Compound  Symmetry  Method  Remark  Formation energy [eV/atom]
KLiTe  Pnma  HSE06  -  -1.17
HfZnN2  P3m1, No. 156  LDA  doubtful: it includes the strain energy of another functional's geometry  -1.35
AuMgBa2  P4/mmm, No. 123  BEEF-vdW  -  -0.41
CuTi2Ge  P4/mmm, No. 123  rSCAN  doubtful: it includes the strain energy of another functional's geometry  -0.39